Calculated properties

## potassium lithium palladium chloride (KLiPdCl6) (P312)
r²SCAN results
remark: doubtful
conduction-band effective mass: 5.87 m_e

## Pb3CdSSe3 (Cm)
r²SCAN results
remark: doubtful
conduction-band effective mass: 0.23 m_e